Calculations on a B–Si defect pair (B_C–Si_C) in 4H-CSi (4H polytype, charge 0, spin 1/2, on the quasi-cubic site of C and the quasi-cubic site of C, about C1 symmetry, nucleus: C with 4 Si at 1.88 to 1.89 Å, 3.11 Å from the atom with the most spin) with DFT-HSE06 yield an A(¹³C) principal value (smallest in magnitude) of 16.0 MHz, a middle principal component of the carbon-13 HFC tensor (ordered by magnitude) of 16.1 MHz, a largest-magnitude principal value of the ¹³C hyperfine tensor of 32.3 MHz and a core-polarization correction to the ¹³C Fermi-contact hyperfine coupling of -5.57 MHz.
Calculations on the reaction ScCp3* → ScCp2* + (Cp)* on Sc/Si-terminated ScSi(010) (axes c < a < b) with harmonic transition-state theory on rev-vdW-DF2 (remark: this method missed its lab check on barriers; an adsorbate's ring lies on the surface, and has nearly left its metal; only an estimate, as no saddle converged) yield a log10(kf/s⁻¹) at 200 °C of 12.6, a log10(kf/s⁻¹) at 300 °C of 12.7 and a log10(kf/s⁻¹) at 400 °C of 12.8.